Computed values

Task: estimate the ωB97M-V/SMD//B3LYP-D4 result for the second intermediate in the aqueous cleavage of the Si-O bond of SiF3-OSi(OH)3 (a cluster model of SiO2) by HF (6 further explicit waters, etchant at 1 mol/L, associative path; at this point: adduct).
Answer: Si-O Wiberg bond order (bond to the leaving group) 0.57, intrinsic atomic orbital charge on the central Si 1.97 e and intrinsic atomic orbital charge on the leaving O -1.04 e

Task: estimate the ωB97M-V/SMD//B3LYP-D4 result for the fourth transition state in the aqueous cleavage of the Si-O bond of Si(NH2)2(OH)-OSiH3 (a cluster model of silicon oxynitride) by HF with H3PO4 (3 further explicit waters, etchant at 1 mol/L, its parts already together, associative path; at this point: H transfer).
Answer: Si-O Wiberg bond order (bond to the leaving group) 0.53, intrinsic atomic orbital charge on the central Si 1.84 e and intrinsic atomic orbital charge on the leaving O -1.00 e

Task: estimate the ωB97M-V/SMD//B3LYP-D4 result for the third transition state in the aqueous cleavage of the Si-O bond of Si(OSiH3)2(OH)-OH (a cluster model of SiO2) by HF with H3PO4 (3 further explicit waters, etchant at 1 mol/L, its parts already together, associative path; at this point: Si-O breaks).
Answer: Si-O Wiberg bond order (bond to the leaving group) 0.21, intrinsic atomic orbital charge on the central Si 1.95 e and intrinsic atomic orbital charge on the leaving O -0.74 e

Task: estimate the ωB97M-V/SMD//B3LYP-D4 result for the second intermediate in the aqueous cleavage of the Si-O bond of SiF3-OSi(OH)3 (a cluster model of SiO2) by F⁻ (6 further explicit waters, etchant at 1 mol/L, associative path; at this point: adduct).
Answer: Si-O Wiberg bond order (bond to the leaving group) 0.55, intrinsic atomic orbital charge on the central Si 1.97 e and intrinsic atomic orbital charge on the leaving O -1.02 e

Q: What does ωB97M-V/SMD//B3LYP-D4 give for the first intermediate species in the mechanism by which HF2⁻ splits the Si–O linkage of Si(OH)2F–OSiH3 (a molecular cluster model of SiO2) in water (6 further explicit waters, etchant at 1 mol/L, associative path; at this point: adduct)?
A: The Si-O Wiberg bond order (bond to the leaving group) is 0.68, the intrinsic atomic orbital charge on the central Si is 1.94 e and the intrinsic atomic orbital charge on the leaving O is -1.02 e.

Task: estimate the ωB97M-V/SMD//B3LYP-D4 result for the first transition state in the aqueous cleavage of the Si-O bond of SiH2(GeH3)-OH (a cluster model of SiGe) by OH⁻ (3 further explicit waters, etchant at 1 mol/L, associative path; at this point: Si-O forms).
Answer: Si-O Wiberg bond order (bond to the leaving group) 0.77, intrinsic atomic orbital charge on the central Si 0.92 e, intrinsic atomic orbital charge on the leaving O -0.93 e and Si-O Wiberg bond order (forming bond) 0.10

Task: estimate the ωB97M-V/SMD//B3LYP-D4 result for the first transition state in the aqueous cleavage of the Si-O bond of Si(OH)F2-OH by HO2⁻ (keeping its O-O bond) (3 further explicit waters, etchant at 1 mol/L, associative path; at this point: Si-O forms).
Answer: Si-O Wiberg bond order (bond to the leaving group) 0.81, intrinsic atomic orbital charge on the central Si 2.02 e, intrinsic atomic orbital charge on the leaving O -0.94 e and Si-O Wiberg bond order (forming bond) 0.10

Q: What does ωB97M-V/SMD//B3LYP-D4 give for aqueous Si(CH2Cl)(CH3)2-OSiH3 (before any attack on the bond shown by the dash)?
A: The Si-O Wiberg bond order (bond to the leaving group) is 0.73, the intrinsic atomic orbital charge on the central Si is 1.59 e, the intrinsic atomic orbital charge on the leaving O is -1.00 e, the HOMO energy is -9.965 eV and the LUMO energy (may be a diffuse state) is 0.876 eV.

Q: What does ωB97M-V/SMD//B3LYP-D4 give for the first transition state in the aqueous cleavage of the Si-O bond of Si(CH3)(OH)2-OSi(OH)3 (a cluster model of a low-k organosilicate) by water (helped by NH3) (3 further explicit waters, etchant at 1 mol/L, associative path; at this point: Si-O forms)?
A: The Si-O Wiberg bond order (bond to the leaving group) is 0.69, the intrinsic atomic orbital charge on the central Si is 1.80 e, the intrinsic atomic orbital charge on the leaving O is -1.02 e and the Si-O Wiberg bond order (forming bond) is 0.23.

Q: What does ωB97M-V/SMD//B3LYP-D4 give for the second intermediate in the cleavage of the Si–O bond of the SiO2 cluster model SiF3-OSi(OH)3 by HF2⁻ in aqueous solution (1 further explicit water, etchant at 1 mol/L, associative path; at this point: adduct)?
A: The Si-O Wiberg bond order (bond to the leaving group) is 0.54, the intrinsic atomic orbital charge on the central Si is 1.99 e and the intrinsic atomic orbital charge on the leaving O is -1.04 e.

Task: estimate the ωB97M-V/SMD//B3LYP-D4 result for the intermediate in the aqueous cleavage of the Si-O bond of Si(OSiH3)(CH3)2-OSiH3 (a cluster model of a low-k organosilicate) by OH⁻ with N(CH3)4⁺ (3 further explicit waters, etchant at 1 mol/L, its parts already together, associative path; at this point: adduct).
Answer: Si-O Wiberg bond order (bond to the leaving group) 0.43, intrinsic atomic orbital charge on the central Si 1.64 e and intrinsic atomic orbital charge on the leaving O -1.02 e

Q: What does ωB97M-V/SMD//B3LYP-D4 give for the first intermediate in the aqueous cleavage of the Si-O bond of SiF3-OAl(OH)2(H2O) (a cluster model of a silicate of Al) by F⁻ (3 further explicit waters, etchant at 1 mol/L, associative path; at this point: adduct)?
A: The Si-O Wiberg bond order (bond to the leaving group) is 0.78, the intrinsic atomic orbital charge on the central Si is 2.03 e and the intrinsic atomic orbital charge on the leaving O is -1.08 e.